First-principles data

Task: estimate the DFT (r2SCAN) result for the (001) surface of CaZnP in C2/m, no. 12 (18.8 Å thin film).
Answer: surface energy σ 0.6 J/m²

Task: estimate the DFT (r2SCAN) result for the (010) surface of Fe<sub>5</sub>Ni in C2/m, no. 12 (14.6 Å thin film) (remark: not the ground state; doubtful: it includes the strain energy of another functional's geometry).
Answer: surface energy σ 1.2 J/m²